Computed values

Formula; Space group; Functional; Density of states within about 0.4 eV of the Fermi energy [states/eV per atom]; Spin polarization near the Fermi level [%]; Maximum atom-resolved spin moment [μB]
MnPd6Ni5; P4/mmm, no. 123; DFT-PBE; 1.366; -57.71; 3.806